Calculations on Ag$_2$Cs$_3$I in P4/mmm, no. 123 (uniaxially strained by +1.5% along [100]) with HSE yield an atomic volume of 49.4 Å³/atom.
With LDA, we obtain for TaLu$_2$N$_3$O in Immm, no. 71 an atomic volume of 12.8 Å³/atom.
With MACE-MPA-0 (machine-learned potential), we obtain for PdAuSb2 in P-3m1 an atomic volume of 22.8 Å³/atom.
With r²SCAN, we obtain for In2Al4N3As3 in Cm an atomic volume of 17.5 Å³/atom.